Compound, Symmetry, Case, Theory, Remark, Migration barrier for diffusion in three dimensions (without zero-point energy) [eV], Migration barrier for diffusion in three dimensions (with zero-point energy from r2SCAN) [eV]
titanium nitride (Ti2N), P42/mnm, interstitial B diffusion, PBEsol on rescaled r2SCAN geometries, not checked against measurements, 2.82, 2.80